We ran r²SCAN-D4//ωB97X-D3(BJ) on the gas-phase dissociative electron attachment e⁻ + IrF(NH2) → Ir(NH2)⁻ + F (remark: not checked against measurements; a ground state's spin is unsure) and found that its Eth (thermochemical, 0 K) is 3.96 eV.

When an O atom (neighbours Zn at 1.96 Å (which has 4 O), Zn at 1.99 Å (5 O), Zn at 2.07 Å (4 O), In at 2.18 Å (5 O)) in amorphous oxide with a metal composition of In:Ga:Zn = 5:1:6 (undefected host, quenched structure no. 4, broadening width 1 eV, energies corrected to reproduce the experimental peak in ZnO) is calculated with LAK with a full core hole on r²SCAN geometries (remark: such values missed their lab check; a learned potential made the glass), the O K-edge absorption threshold (taken at a cross-section of 0.25 Mb) is 531.67 eV, the normalized first moment of the O K-edge XAS spectrum over 528–548 eV is 538.64 eV, the photon energy of the 1st of 4 absorption maxima at the oxygen K edge is 533.0 eV, the O K-edge absorption peak energy (2nd of 4 peaks) is 534.8 eV, the energy of the 3rd of 4 absorption maxima at the oxygen K edge is 541.4 eV and the oxygen K-edge absorption peak energy (4th of 4 peaks) is 546.1 eV.

We ran B2GP-PLYP-D3(BJ)//ωB97X-D3(BJ) on the gas-phase dissociative ionization e⁻ + Ti(OiPr)4 → Ti(OiPr)3 + OiPr⁺ (rearranged) + 2 e⁻ (remark: not checked against measurements) and found that its Eth (thermochemical, 0 K) is 9.95 eV.

We ran r²SCAN+rVV10 on the reaction Hthd → C11H19O2* + H* (by C-H scission; Hthd = 2,2,6,6-tetramethyl-3,5-heptanedione (enol)) on clean Ru(0001) surface (A = 1.57 nm² per cell) (remark: this method missed its lab check on barriers) and found that its ΔE‡ (from the adsorbed state) is 0.51 eV and its apparent barrier (transition state vs. separated reactants) is -1.95 eV.

When the etch step (*O)SiF3 + HCl(g) → *OH + SiClF3(g) (HCl breaking the last Si-O back bond; once the site has reacted with 1 HF) on hydroxylated (0001) surface of α-quartz SiO2 with 9.7 geminal silanol groups nm⁻² (surface area of 1.44 nm² per cell) is calculated with r²SCAN+rVV10, the zero-point vibrational energy correction to the barrier from the adsorbed state is 0.04 eV, the ΔZPE of the transition state relative to the separated reactants is 0.10 eV, the ΔZPE of adsorption before reaction is 0.06 eV and the zero-point correction to ΔEr, non-interacting reactants to non-interacting products is 0.11 eV.

We ran LDA on tetragonal (P42/nmc) HfO2 with Ti on 12.5% of the cation sites (stress-free, one quasi-random Hf28Ti4O64 cell) (remark: not checked against measurements; the tetragonal cell is distorted, and is tetragonal only on average) and found that its shortest pseudocubic lattice parameter is 4.983 Å, its intermediate pseudocubic lattice constant is 4.997 Å and its longest pseudocubic lattice parameter is 5.126 Å.

When ZrO2, polar orthorhombic phase (Pca21) ((011)-oriented film, ε = -3% (biaxial), monodomain, x1 along the long cell axis, x3 along P referenced to fluorite) is calculated with LDA (remark: not checked against measurements), the stiffness tensor element c11 is 463 GPa, the stiffness tensor element c22 is 441 GPa, the stiffness tensor element c33 is 378 GPa, the stiffness tensor element c23 is 151 GPa, the stiffness tensor element c13 is 160 GPa and the stiffness tensor element c12 is 207 GPa.

We ran r²SCAN+rVV10 on one H2 molecule in amorphous phase of Si2N2O (at one cell's bottleneck, in a ring of 5 Si, 4 N and 1 O atoms, centred 1.87 Å from the nearest atom of the undisturbed glass, closest contact H to N 1.93 Å, at the transition state) (remark: a learned potential made the glass) and found that its guest harm. vib. freq. (highest, glass fixed) is 4350 cm⁻¹, its harmonic wavenumber ν̃ of the 2nd highest guest mode in a rigid glass matrix is 1150 cm⁻¹, its 3rd highest harmonic vibrational wavenumber of the guest in the rigid glass is 770 cm⁻¹, its 4th highest harmonic vibrational wavenumber of the guest in the rigid glass is 710 cm⁻¹ and its 5th highest harmonic vibrational wavenumber of the guest in the rigid glass is 520 cm⁻¹.

When the (111) ISF in InAs (F-43m, No. 216) (2% biaxial compressive strain in the plane) is calculated with LDA on r²SCAN geometries (remark: not checked against measurements), the planar fault energy is 27.8 mJ/m².

When the etch step (*Ge)(*Si)(*SiCl)GeCl + HCl(g) → (*Si)(*SiCl)GeCl2 + *GeH (HCl breaking the Ge-Ge back bond) on (100) surface of Si0.5Ge0.5 in the 2×1 reconstruction with one Cl at each end of every dimer (at the Ge that starts bonded to Cl at 2.16, Si at 2.40, Si at 2.47 and Ge at 2.44 Å, whose 2.44 Å bond breaks, 1.22 nm² cell) is calculated with r²SCAN+rVV10 (remark: one random arrangement of the alloy), the d(Ge–Cl) of the new bond in the product is 2.17 Å and the d(Ge–H) of the new bond in the product is 1.54 Å.

We ran scalar-relativistic r²SCAN on a single gas-phase pair of neutral Rh and Ba atoms (most stable electronic state found) and found that its energy gap between the two lowest electronic configurations found at 0.6 Å is 0.12 eV, its energy gap between the two lowest electronic configurations found at 0.7 Å is 0.09 eV, its energy gap between the two lowest electronic configurations found at 0.8 Å is 0.29 eV and its energy gap between the two lowest electronic configurations found at 0.9 Å is 0.87 eV.

When a lattice Al atom given an initial recoil energy in Al2O3 (corundum structure, PKA coordinated by 6 O, 190-atom supercell at 0 K, recoil direction [0.05 0.95 -1 -0.04], 38° from the direction to a bonded neighbor, impact parameter 0.8 Å with the O atom 4.3 Å ahead, single trajectory, PKA energy 17.2 eV) is calculated with r²SCAN molecular dynamics, the distance of the primary knock-on atom (PKA) from its initial position at 4.12 fs is 0.45 Å, the distance of the primary knock-on atom (PKA) from its initial position at 5.21 fs is 0.56 Å, the distance of the primary knock-on atom (PKA) from its initial position at 7.58 fs is 0.77 Å, the distance of the primary knock-on atom (PKA) from its initial position at 11.85 fs is 1.09 Å, the distance of the primary knock-on atom (PKA) from its initial position at 17.23 fs is 1.41 Å and the distance of the primary knock-on atom (PKA) from its initial position at 24.11 fs is 1.72 Å.

When an O atom (bonded to 2 In and 1 Zn; 3.70 Å from the defect) at an O vacancy holding two H (charge +2; as one H on metal and a hydroxyl; the missing O was bonded to 3 In and 1 Zn; nearest metals Zn at 1.8 Å, In at 2.1 Å, In at 2.4 Å, In at 2.4 Å and Ga at 3.8 Å) in amorphous oxide with a metal composition of In:Ga:Zn = 2:1:1 is calculated with LAK on r²SCAN geometries (remark: such values missed their lab check; a learned potential made the glass), the ¹⁷O QCC (C_Q) is 2.59 MHz.

When hydrogen interstitial near the interface between monoclinic HfO2(001) and amorphous SiO2 (2.3 Å into the monoclinic HfO2 from interface 2, bonded to 1 O at charge +1, bonded to 2 Hf at charge -1, Fermi level at the VBM of monoclinic HfO2, against H2 molecules) is calculated with r2SCAN (remark: one site in one model; not checked against measurements), the ΔHf (q = 0) is 2.58 eV.

We ran a collision-limit estimate on PBE0-D3(BJ) on the gas-phase reaction [Sn(OMe)2]2 → 2 Sn(OMe)2 (remark: not checked against measurements) and found that its log10 of the upper-bound first-order rate constant (s⁻¹) in the high-pressure limit at 200 °C is 1.9, its log10 of the upper-bound first-order rate constant (s⁻¹) in the high-pressure limit at 300 °C is 5.0 and its log10 of the upper-bound first-order rate constant (s⁻¹) in the high-pressure limit at 400 °C is 7.1.

We ran r²SCAN ΔSCF on r²SCAN+rVV10 geometries on an N atom (in C8H27MoN4; bonded to H, 2 C and Mo; donating 2 H bonds to O; one of 3 alike) of reacted Mo(NMe2)4 (turned into C8H27MoN4 (with H3 from the slab, on O)) on TiN(111), with a full layer of O in the places of the next N, and H on one O in three (coverage 1.08 per nm²) (remark: not checked against measurements; an idealized termination; other products may be lower) and found that its initial-state part of the N 1s shift (relative to N bonded to 2 C and Mo in gaseous Mo(NMe2)4, after adding the adsorbate-free surface's work function) is 1.70 eV.

When a Si atom (bonded to 1 H at 1.48 Å, 1 O at 1.66 Å and 2 Si at 2.33 Å; 0.7 Å into the Si from the interface) in a stack of Si(001) with an overlayer of Al2O3 is calculated with HSE06 ΔSCF (remark: atoms' shifts narrowly missed their lab check; one small model of the interface; the frozen core made Si's shifts 12% too large in test molecules), the ΔBE(Si 2p) vs. the mean in the Si interior is 0.84 eV.

We ran PBEsol (partly with r²SCAN force constants) + T-matrix and Boltzmann transport on a Sc substitutional on Hf (ScHf) in baddeleyite-type HfO2 (defects of charge -1, no scattering by free electrons or holes, mean over crystal directions) (remark: the same calculation in r2SCAN missed its lab check on dopants that give free carriers; the defect's scattering is probably a little low; the host's anharmonic force constants fit less well than usual) and found that its defect concentration for a 10% reduction in lattice thermal conductivity at 300 K is 1.6e+20 cm^-3.

When a parallel bilayer of CdBr2 on InSe in AbbA AbC stacking (site letters run upward, cations lowercase and anions uppercase, layers constrained to equal in-plane lattice constants) is calculated with optB86b-vdW (remark: not checked against measurements; sensitive to the choice of valence shells), the ΔE_stack (reference: AbbA BcA) is 75.16 meV per unit cell and the vdW gap d_vdW (atomic plane to atomic plane) is 3.794 Å.

We ran RPBE on Rh/Rh(111), single adatom at a B-type step with alternating Rh and Zn edge atoms (remark: the same calculation in r2SCAN+rVV10 missed its lab check on metal adatoms; the adatom is metastable, as it's lower once it enters or rearranges the surface; the added element's arrangement is assumed) and found that its adatom adsorption energy at the lower step edge, referenced to the isolated atom (negative if bound) is -4.330 eV.

When a full inhibitor layer of octylphosphonic acid (bound by OctPO3H2 → PC8H18O3* + ½ H2) on clean W(110) surface (1.48 nm² supercell, coverage of 5.4 molecules/nm²) is calculated with r²SCAN+rVV10 (remark: its electronic state is in doubt), the largest opening diameter after removal of the most weakly bound molecule is 0.0 Å.

When a substitutional Li impurity (LiC) in C (Fd-3m, No. 227) is calculated with DD-RSH-CAM, the ZPL (e⁻ capture at q = 0) is 2.97 eV, the reorganization energy for electron capture by the q = 0 defect is 0.17 eV, the average vibrational quantum for electron capture by a centre of charge 0 is 126 meV, the lower bound on the electron–phonon coupling strength (Huang–Rhys S) for electron capture at defect charge 0 is 1.3, the classical CC-diagram barrier to nonradiative electron trapping by a defect of charge 0 is 11.60 eV and the emission peak energy for radiative electron capture in charge state 0 is 2.80 eV.

We ran ωB97M-V/SMD//B3LYP-D4 on the second transition state in the aqueous oxidation of the Si-Si bond of SiH2F-SiH3 (a cluster model of silicon) by peracetic acid (3 further explicit waters, etchant at 1 mol/L, multistep oxidation; at this point: Si-O forms, Si-Si breaks, O-O breaks and 2 H transfers) and found that its Wiberg index of the scissile Si–Si bond to the leaving group is 0.71, its IAO charge on the central Si atom is 1.05 e and its IAO atomic charge on the departing Si atom is 0.35 e.

We ran transition-state theory on r²SCAN+rVV10 (no better than guessing on published processes) on the initial uptake of (benzene)(1,3-cyclohexadiene)ruthenium after the inhibitor acetic acid (100 Pa; a full layer wherever it stays) on clean TiN(100) versus NH2/NH-terminated amorphous Si3N4 (4.3 and 4.3 nm⁻², respectively) (precursor pressure at the surface 10 Pa) (remark: this method missed its lab check on sticking probabilities; first steps on ideal surfaces, not a film's selectivity; one patch of a glass that a learned potential made; the limits are for a further step that takes 1 s or no time; the slab has a lower form; this approach missed its lab check on selectivity; uptake on Si3N4 may be too low; uptake on TiN(100) is rough) and found that its lower-bound log₁₀ uptake-rate ratio, TiN(100)/Si3N4, at 150 °C is -31.5, its lower-bound log₁₀ uptake-rate ratio, TiN(100)/Si3N4, at 250 °C is -25.6, its lower-bound log₁₀ uptake-rate ratio, TiN(100)/Si3N4, at 350 °C is -21.5, its upper end of the estimated range of log10 of the TiN(100)-to-Si3N4 uptake rate ratio at 150 °C is -21.0, its upper end of the estimated range of log10 of the TiN(100)-to-Si3N4 uptake rate ratio at 250 °C is -14.2 and its upper end of the estimated range of log10 of the TiN(100)-to-Si3N4 uptake rate ratio at 350 °C is -9.9.